DFT results

Within PBEsol + Boltzmann transport with a constant mean free path, Pt₅TlAs (space group P4/mmm) (r2SCAN-optimized geometry) (remark: the same calculation in r2SCAN missed its lab check; a component's sign depends on the scattering that is assumed) is found to have an ordinary weak-field Hall coefficient at 295 K (negative if electron-like) (field along a) of -4.06 ×10⁻¹⁰ m³/C, an ordinary weak-field Hall coefficient at 295 K (negative if electron-like) (field along c) of 25.2 ×10⁻¹⁰ m³/C and an ordinary weak-field Hall coefficient at 295 K (negative if electron-like) (averaged over directions) of 5.68 ×10⁻¹⁰ m³/C.
Within r²SCAN + Boltzmann transport with a constant mean free path, Ta₅Ga₃ (space group I4/mcm) (r2SCAN-optimized geometry) (remark: this method missed its lab check; so anisotropic that a polycrystal's value can lie far from the mean) is found to have an ordinary weak-field Hall coefficient at 295 K (negative if electron-like) (field along a) of 6.34 ×10⁻¹⁰ m³/C, an ordinary weak-field Hall coefficient at 295 K (negative if electron-like) (field along c) of 2.99 ×10⁻¹⁰ m³/C and an ordinary weak-field Hall coefficient at 295 K (negative if electron-like) (averaged over directions) of 5.22 ×10⁻¹⁰ m³/C.
Within r²SCAN+SOC + Boltzmann transport with a constant mean free path, TlCu4Se3 (space group P4/mmm) (r2SCAN structure) (remark: the same calculation in r2SCAN missed its lab check; the mean Hall coefficient's sign depends on the scattering that is assumed; so anisotropic that a polycrystal's value can lie far from the mean) is found to have an ordinary weak-field Hall coefficient at 295 K (negative if electron-like) (field along a) of 2.89 ×10⁻¹⁰ m³/C, an ordinary weak-field Hall coefficient at 295 K (negative if electron-like) (field along c) of 8.32 ×10⁻¹⁰ m³/C and an ordinary weak-field Hall coefficient at 295 K (negative if electron-like) (averaged over directions) of 4.70 ×10⁻¹⁰ m³/C.
Within HSE06 + Boltzmann transport with a constant mean free path, PdSn₄ (space group Ccce) (r2SCAN-relaxed structure, c < a < b) (remark: the same calculation in r2SCAN missed its lab check; the mean Hall coefficient's sign depends on the scattering that is assumed) is found to have an ordinary weak-field Hall coefficient at 295 K (negative if electron-like) (field along a) of -2.46 ×10⁻¹⁰ m³/C, an ordinary weak-field Hall coefficient at 295 K (negative if electron-like) (field along b) of 2.23 ×10⁻¹⁰ m³/C, an ordinary weak-field Hall coefficient at 295 K (negative if electron-like) (field along c) of -1.66 ×10⁻¹⁰ m³/C and an ordinary weak-field Hall coefficient at 295 K (negative if electron-like) (averaged over directions) of -0.631 ×10⁻¹⁰ m³/C.
PdBi (space group Cmc21) (r2SCAN structure, axes b < a < c) was studied in r²SCAN+SOC + Boltzmann transport with a constant relaxation time (remark: the same calculation in r2SCAN missed its lab check on Hall coefficients for a constant mean free path), where its ordinary weak-field Hall coefficient at 295 K (negative if electron-like) (field along a) equals 0.498 ×10⁻¹⁰ m³/C, its ordinary weak-field Hall coefficient at 295 K (negative if electron-like) (field along b) equals 2.14 ×10⁻¹⁰ m³/C, its ordinary weak-field Hall coefficient at 295 K (negative if electron-like) (field along c) equals 4.12 ×10⁻¹⁰ m³/C and its ordinary weak-field Hall coefficient at 295 K (negative if electron-like) (averaged over directions) equals 2.25 ×10⁻¹⁰ m³/C.
LaPtIn (space group P-62m) (r2SCAN structure) was studied in LAK + Boltzmann transport with a constant mean free path (remark: the same calculation in r2SCAN missed its lab check), where its ordinary weak-field Hall coefficient at 295 K (negative if electron-like) (field along a) equals 0.815 ×10⁻¹⁰ m³/C, its ordinary weak-field Hall coefficient at 295 K (negative if electron-like) (field along c) equals 7.10 ×10⁻¹⁰ m³/C and its ordinary weak-field Hall coefficient at 295 K (negative if electron-like) (averaged over directions) equals 2.91 ×10⁻¹⁰ m³/C.
TiReSi (space group P6̄2m) (r2SCAN-optimized geometry) was studied in HSE06 + Boltzmann transport with a constant relaxation time (remark: the same calculation in r2SCAN missed its lab check on Hall coefficients for a constant mean free path; so anisotropic that a polycrystal's value can lie far from the mean), where its ordinary weak-field Hall coefficient at 295 K (negative if electron-like) (field along a) equals 8.88 ×10⁻¹⁰ m³/C, its ordinary weak-field Hall coefficient at 295 K (negative if electron-like) (field along c) equals 6.06 ×10⁻¹⁰ m³/C and its ordinary weak-field Hall coefficient at 295 K (negative if electron-like) (averaged over directions) equals 7.94 ×10⁻¹⁰ m³/C.
Within LAK + Boltzmann transport with a constant mean free path, SrMgIn3 (space group I-4m2) (r2SCAN structure) (remark: the same calculation in r2SCAN missed its lab check; so anisotropic that a polycrystal's value can lie far from the mean) is found to have an ordinary weak-field Hall coefficient at 295 K (negative if electron-like) (field along a) of -1.44 ×10⁻¹⁰ m³/C, an ordinary weak-field Hall coefficient at 295 K (negative if electron-like) (field along c) of -0.532 ×10⁻¹⁰ m³/C and an ordinary weak-field Hall coefficient at 295 K (negative if electron-like) (averaged over directions) of -1.13 ×10⁻¹⁰ m³/C.
Within r²SCAN + Boltzmann transport with a constant mean free path, Al₆Re (space group Cmcm) (structure optimized with r2SCAN, axes chosen so that c > a > b) (remark: this method missed its lab check; the mean Hall coefficient's sign depends on the scattering that is assumed; so anisotropic that a polycrystal's value can lie far from the mean) is found to have an ordinary weak-field Hall coefficient at 295 K (negative if electron-like) (field along a) of -0.639 ×10⁻¹⁰ m³/C, an ordinary weak-field Hall coefficient at 295 K (negative if electron-like) (field along b) of -2.40 ×10⁻¹⁰ m³/C, an ordinary weak-field Hall coefficient at 295 K (negative if electron-like) (field along c) of 1.28 ×10⁻¹⁰ m³/C and an ordinary weak-field Hall coefficient at 295 K (negative if electron-like) (averaged over directions) of -0.587 ×10⁻¹⁰ m³/C.
Within r²SCAN + Boltzmann transport with a constant mean free path, Y3In5 (space group Cmcm) (r2SCAN structure, axes b < a < c) (remark: this method missed its lab check; the mean Hall coefficient's sign depends on the scattering that is assumed; the bands' parts of the mean Hall coefficient nearly cancel, so unequal scattering could change even its sign) is found to have an ordinary weak-field Hall coefficient at 295 K (negative if electron-like) (field along a) of 1.48 ×10⁻¹⁰ m³/C, an ordinary weak-field Hall coefficient at 295 K (negative if electron-like) (field along b) of -1.11 ×10⁻¹⁰ m³/C, an ordinary weak-field Hall coefficient at 295 K (negative if electron-like) (field along c) of 0.490 ×10⁻¹⁰ m³/C and an ordinary weak-field Hall coefficient at 295 K (negative if electron-like) (averaged over directions) of 0.288 ×10⁻¹⁰ m³/C.
Within r²SCAN + Boltzmann transport with electron-phonon scattering, ZrSn₂ (space group Fddd) (a is the shortest and c the longest lattice vector) (remark: this method missed its lab check on Hall coefficients for a constant mean free path) is found to have an ordinary weak-field Hall coefficient at 295 K (negative if electron-like) (field along a) of -0.785 ×10⁻¹⁰ m³/C, an ordinary weak-field Hall coefficient at 295 K (negative if electron-like) (field along b) of -1.82 ×10⁻¹⁰ m³/C, an ordinary weak-field Hall coefficient at 295 K (negative if electron-like) (field along c) of -1.70 ×10⁻¹⁰ m³/C, an ordinary weak-field Hall coefficient at 295 K (negative if electron-like) (averaged over directions) of -1.44 ×10⁻¹⁰ m³/C and a phonon-limited Hall mobility at 295 K (from the means over directions) of 9.2 cm²/(V s).
ScRh₃C (space group Pm3̄m) (r2SCAN-optimized geometry) was studied in r²SCAN + Boltzmann transport with a constant relaxation time (remark: this method missed its lab check on Hall coefficients for a constant mean free path; its Fermi surface is small, so slight doping could change this greatly), where its ordinary weak-field Hall coefficient at 295 K (negative if electron-like) equals 162 ×10⁻¹⁰ m³/C.
BaPd₂Bi₂ (space group P2₁/m) (structure optimized with r2SCAN, axes chosen so that c > a > b) was studied in PBEsol + Boltzmann transport with a constant mean free path (remark: the same calculation in r2SCAN missed its lab check; without dispersion, so weakly bound layers or chains may lie too far apart; so anisotropic that a polycrystal's value can lie far from the mean), where its ordinary weak-field Hall coefficient at 295 K (negative if electron-like) (averaged over directions) equals 1.77 ×10⁻¹⁰ m³/C.
alpha-Ti₂Be₁₇ (r2SCAN-optimized geometry) was studied in r²SCAN + Boltzmann transport with a constant relaxation time (remark: this method missed its lab check on Hall coefficients for a constant mean free path), where its ordinary weak-field Hall coefficient at 295 K (negative if electron-like) (field along a) equals 3.73 ×10⁻¹⁰ m³/C, its ordinary weak-field Hall coefficient at 295 K (negative if electron-like) (field along c) equals 1.04 ×10⁻¹⁰ m³/C and its ordinary weak-field Hall coefficient at 295 K (negative if electron-like) (averaged over directions) equals 2.83 ×10⁻¹⁰ m³/C.
Within PBEsol + Boltzmann transport with a constant relaxation time, cubic Laves phase CaPd₂ (r2SCAN-optimized geometry) (remark: the same calculation in r2SCAN missed its lab check on Hall coefficients for a constant mean free path) is found to have an ordinary weak-field Hall coefficient at 295 K (negative if electron-like) of 0.373 ×10⁻¹⁰ m³/C.
Within PBEsol + Boltzmann transport with a constant mean free path, Zr₃Pd₄ (space group R3̄) (r2SCAN-optimized geometry) (remark: the same calculation in r2SCAN missed its lab check; a component's sign depends on the scattering that is assumed) is found to have an ordinary weak-field Hall coefficient at 295 K (negative if electron-like) (field along a) of 4.39 ×10⁻¹⁰ m³/C, an ordinary weak-field Hall coefficient at 295 K (negative if electron-like) (field along c) of 1.72 ×10⁻¹⁰ m³/C and an ordinary weak-field Hall coefficient at 295 K (negative if electron-like) (averaged over directions) of 3.50 ×10⁻¹⁰ m³/C.
LaIr₃B₂ (space group P6/mmm) (r2SCAN-optimized geometry) was studied in PBEsol + Boltzmann transport with a constant relaxation time (remark: the same calculation in r2SCAN missed its lab check on Hall coefficients for a constant mean free path; so anisotropic that a polycrystal's value can lie far from the mean), where its ordinary weak-field Hall coefficient at 295 K (negative if electron-like) (field along a) equals 4.00 ×10⁻¹⁰ m³/C, its ordinary weak-field Hall coefficient at 295 K (negative if electron-like) (field along c) equals 5.12 ×10⁻¹⁰ m³/C and its ordinary weak-field Hall coefficient at 295 K (negative if electron-like) (averaged over directions) equals 4.37 ×10⁻¹⁰ m³/C.
TaPt₃ (space group P2₁/m) (r2SCAN-relaxed structure, a < b < c) was studied in HSE06 + Boltzmann transport with a constant mean free path (remark: the same calculation in r2SCAN missed its lab check; a component's sign depends on the scattering that is assumed; so anisotropic that a polycrystal's value can lie far from the mean), where its ordinary weak-field Hall coefficient at 295 K (negative if electron-like) (averaged over directions) equals -5.73 ×10⁻¹⁰ m³/C.
ScNiGa₂ (space group Cmcm) (b > c > a) was studied in r²SCAN + Boltzmann transport with electron-phonon scattering (remark: this method missed its lab check on Hall coefficients for a constant mean free path), where its ordinary weak-field Hall coefficient at 295 K (negative if electron-like) (field along a) equals 0.593 ×10⁻¹⁰ m³/C, its ordinary weak-field Hall coefficient at 295 K (negative if electron-like) (field along b) equals 5.14 ×10⁻¹⁰ m³/C, its ordinary weak-field Hall coefficient at 295 K (negative if electron-like) (field along c) equals 3.64 ×10⁻¹⁰ m³/C, its ordinary weak-field Hall coefficient at 295 K (negative if electron-like) (averaged over directions) equals 3.12 ×10⁻¹⁰ m³/C and its phonon-limited Hall mobility at 295 K (from the means over directions) equals 16 cm²/(V s).
TaNi₂Te₂ (space group Pnma) (structure optimized with r2SCAN, axes chosen so that c > a > b) was studied in r²SCAN+SOC + Boltzmann transport with a constant relaxation time (remark: the same calculation in r2SCAN missed its lab check on Hall coefficients for a constant mean free path; without dispersion, so weakly bound layers or chains may lie too far apart; the mean Hall coefficient's sign depends on the scattering that is assumed; so anisotropic that a polycrystal's value can lie far from the mean; numerically unsure, as it hardly conducts in one direction), where its ordinary weak-field Hall coefficient at 295 K (negative if electron-like) (field along a) equals 0.397 ×10⁻¹⁰ m³/C, its ordinary weak-field Hall coefficient at 295 K (negative if electron-like) (field along b) equals -8.11 ×10⁻¹⁰ m³/C, its ordinary weak-field Hall coefficient at 295 K (negative if electron-like) (field along c) equals 6.92 ×10⁻¹⁰ m³/C and its ordinary weak-field Hall coefficient at 295 K (negative if electron-like) (averaged over directions) equals -0.265 ×10⁻¹⁰ m³/C.
Within r²SCAN + Boltzmann transport with a constant relaxation time, Cu3P (space group P63cm) (r2SCAN structure) (remark: this method missed its lab check on Hall coefficients for a constant mean free path; a component's sign depends on the scattering that is assumed) is found to have an ordinary weak-field Hall coefficient at 295 K (negative if electron-like) (field along a) of -8.53 ×10⁻¹⁰ m³/C, an ordinary weak-field Hall coefficient at 295 K (negative if electron-like) (field along c) of 56.1 ×10⁻¹⁰ m³/C and an ordinary weak-field Hall coefficient at 295 K (negative if electron-like) (averaged over directions) of 13.0 ×10⁻¹⁰ m³/C.
Sc₃Ni₄Ge₄ (space group Immm) (r2SCAN-relaxed structure, a < b < c) was studied in r²SCAN+SOC + Boltzmann transport with a constant mean free path (remark: the same calculation in r2SCAN missed its lab check), where its ordinary weak-field Hall coefficient at 295 K (negative if electron-like) (field along a) equals 1.25 ×10⁻¹⁰ m³/C, its ordinary weak-field Hall coefficient at 295 K (negative if electron-like) (field along b) equals 1.83 ×10⁻¹⁰ m³/C, its ordinary weak-field Hall coefficient at 295 K (negative if electron-like) (field along c) equals 0.787 ×10⁻¹⁰ m³/C and its ordinary weak-field Hall coefficient at 295 K (negative if electron-like) (averaged over directions) equals 1.29 ×10⁻¹⁰ m³/C.
Within PBEsol + Boltzmann transport with a constant relaxation time, Ba₃Al₂Ge₂ (space group Immm) (r2SCAN-relaxed structure, a < b < c) (remark: the same calculation in r2SCAN missed its lab check on Hall coefficients for a constant mean free path; a component's sign depends on the scattering that is assumed; so anisotropic that a polycrystal's value can lie far from the mean) is found to have an ordinary weak-field Hall coefficient at 295 K (negative if electron-like) (field along a) of 42.6 ×10⁻¹⁰ m³/C, an ordinary weak-field Hall coefficient at 295 K (negative if electron-like) (field along b) of 0.269 ×10⁻¹⁰ m³/C, an ordinary weak-field Hall coefficient at 295 K (negative if electron-like) (field along c) of 1.37 ×10⁻¹⁰ m³/C and an ordinary weak-field Hall coefficient at 295 K (negative if electron-like) (averaged over directions) of 14.7 ×10⁻¹⁰ m³/C.
MgNi₆Si₆ (space group P6/mmm) (r2SCAN-optimized geometry) was studied in PBEsol + Boltzmann transport with a constant mean free path (remark: the same calculation in r2SCAN missed its lab check; a component's sign depends on the scattering that is assumed; so anisotropic that a polycrystal's value can lie far from the mean), where its ordinary weak-field Hall coefficient at 295 K (negative if electron-like) (field along a) equals -1.67 ×10⁻¹⁰ m³/C, its ordinary weak-field Hall coefficient at 295 K (negative if electron-like) (field along c) equals -5.32 ×10⁻¹⁰ m³/C and its ordinary weak-field Hall coefficient at 295 K (negative if electron-like) (averaged over directions) equals -2.88 ×10⁻¹⁰ m³/C.
Cu₂As (space group P4/nmm) (r2SCAN-optimized geometry) was studied in PBEsol + Boltzmann transport with a constant relaxation time (remark: the same calculation in r2SCAN missed its lab check on Hall coefficients for a constant mean free path), where its ordinary weak-field Hall coefficient at 295 K (negative if electron-like) (field along a) equals 0.688 ×10⁻¹⁰ m³/C, its ordinary weak-field Hall coefficient at 295 K (negative if electron-like) (field along c) equals 1.45 ×10⁻¹⁰ m³/C and its ordinary weak-field Hall coefficient at 295 K (negative if electron-like) (averaged over directions) equals 0.941 ×10⁻¹⁰ m³/C.
Within RPBE + Boltzmann transport with electron-phonon scattering, PtAg3 (space group Pm-3m) (remark: the same calculation in r2SCAN missed its lab check on Hall coefficients for a constant mean free path) is found to have an ordinary weak-field Hall coefficient at 295 K (negative if electron-like) of -0.839 ×10⁻¹⁰ m³/C and a phonon-limited Hall mobility at 295 K of 27 cm²/(V s).
Sr₄Bi₃ (space group I4̄3d) (r2SCAN-optimized geometry) was studied in HSE06 + Boltzmann transport with a constant relaxation time (remark: the same calculation in r2SCAN missed its lab check on Hall coefficients for a constant mean free path; without dispersion, so weakly bound layers or chains may lie too far apart), where its ordinary weak-field Hall coefficient at 295 K (negative if electron-like) equals 37.7 ×10⁻¹⁰ m³/C.
Ni₂VGa (space group Fm3̄m) (r2SCAN-optimized geometry) was studied in PBEsol + Boltzmann transport with a constant relaxation time (remark: the same calculation in r2SCAN missed its lab check on Hall coefficients for a constant mean free path; the lattice has imaginary phonons at 295 K in one or more functionals), where its ordinary weak-field Hall coefficient at 295 K (negative if electron-like) equals 0.947 ×10⁻¹⁰ m³/C.
Within LAK + Boltzmann transport with a constant relaxation time, ordered Mg₀.₅Zn₀.₅Ag (space group Fm3̄m) (r2SCAN-optimized geometry) (remark: the same calculation in r2SCAN missed its lab check on Hall coefficients for a constant mean free path) is found to have an ordinary weak-field Hall coefficient at 295 K (negative if electron-like) of 0.187 ×10⁻¹⁰ m³/C.
Within r²SCAN + Boltzmann transport with a constant mean free path, LaIrIn₂ (space group Cmcm) (relaxed using the r2SCAN functional, a the shortest axis and b the longest) (remark: this method missed its lab check; the mean Hall coefficient's sign depends on the scattering that is assumed) is found to have an ordinary weak-field Hall coefficient at 295 K (negative if electron-like) (field along a) of -5.91 ×10⁻¹⁰ m³/C, an ordinary weak-field Hall coefficient at 295 K (negative if electron-like) (field along b) of 1.17 ×10⁻¹⁰ m³/C, an ordinary weak-field Hall coefficient at 295 K (negative if electron-like) (field along c) of -2.00 ×10⁻¹⁰ m³/C and an ordinary weak-field Hall coefficient at 295 K (negative if electron-like) (averaged over directions) of -2.25 ×10⁻¹⁰ m³/C.
La₃ZrSb₅ (space group P6₃/mcm) (r2SCAN-optimized geometry) was studied in r²SCAN + Boltzmann transport with a constant mean free path (remark: this method missed its lab check; without dispersion, so weakly bound layers or chains may lie too far apart; may not be converged; the bands' parts of the mean Hall coefficient nearly cancel, so unequal scattering could change even its sign; so anisotropic that a polycrystal's value can lie far from the mean), where its ordinary weak-field Hall coefficient at 295 K (negative if electron-like) (field along a) equals 7.82 ×10⁻¹⁰ m³/C, its ordinary weak-field Hall coefficient at 295 K (negative if electron-like) (field along c) equals -15.4 ×10⁻¹⁰ m³/C and its ordinary weak-field Hall coefficient at 295 K (negative if electron-like) (averaged over directions) equals 0.090 ×10⁻¹⁰ m³/C.
Ag₃Sb (space group Pmmn) (relaxed using the r2SCAN functional, a the shortest axis and b the longest) was studied in LAK + Boltzmann transport with a constant relaxation time (remark: the same calculation in r2SCAN missed its lab check on Hall coefficients for a constant mean free path; a component's sign depends on the scattering that is assumed), where its ordinary weak-field Hall coefficient at 295 K (negative if electron-like) (field along a) equals -42.2 ×10⁻¹⁰ m³/C, its ordinary weak-field Hall coefficient at 295 K (negative if electron-like) (field along b) equals 11.5 ×10⁻¹⁰ m³/C, its ordinary weak-field Hall coefficient at 295 K (negative if electron-like) (field along c) equals -3.51 ×10⁻¹⁰ m³/C and its ordinary weak-field Hall coefficient at 295 K (negative if electron-like) (averaged over directions) equals -11.4 ×10⁻¹⁰ m³/C.